Calculations on GeBi4Te7 in #164 (at 3 gigapascals) with rev-vdW-DF2 yield a volume of 31 Å³ per atom. Calculations on Zn2STe in #115 with PET-OMat-S (machine-learned potential) yield a volume of 25 Å³ per atom. Calculations on Sc2InGa2N5 in #160 with LDA yield a volume of 11 Å³ per atom. Calculations on TcO2 in #141 with MACE-MPA-0 (machine-learned potential) yield a volume of 12 Å³ per atom. With PBE, we obtain for TiIrCoNi in Pmmm a volume of 13 Å³ per atom. With PBEsol, we obtain for FeNiSi4 in #123 a volume of 13 Å³ per atom. With PET-OMat-S (machine-learned potential), we obtain for RuCo3GeSi3 in R3 a volume of 12 Å³ per atom. Calculations on EuPd2As2 in #123 with PBE+U yield a volume of 20 Å³ per atom. With PET-OMAD-S (machine-learned potential), we obtain for ScGaN2 in #74 a volume of 10 Å³ per atom. With EAM (force field), we obtain for TiCo2Al in #123 (-4.5% strain applied along the [001] axis) (remark: doubtful: it relaxed to a cell whose proportions differ from the given one's by over 8%) a volume of 14 Å³ per atom. Calculations on In2GaP3 in #44 with PET-MAD-S 1.6 (machine-learned potential) yield a volume of 24 Å³ per atom. Calculations on W4Se7Te in #156 ((0001)-plane biaxial strain: -3%) with SevenNet-0+D3(BJ) (machine-learned potential) yield a volume of 20 Å³ per atom.